DFT results

AgIn5, film with its surfaces parallel to the (010) planes, about 13 Å thick, with Pb for the outermost In / optB88-vdW / computed bandgap: 0.0 eV
In3Al3NP5 [P3m1], Ga substituting for Al (site 1 of 3), 1 in 9 / r²SCAN / substitution energy: 0.5 eV